## electron-induced ion-pair dissociation of gaseous AlCl(NiPr₂) into the AlCl⁻ anion and a rearranged NiPr₂⁺ cation
ωB97M-V//ωB97X-D3(BJ) results
remark: not checked against measurements
thermodynamic threshold energy at 0 K: 6.73 eV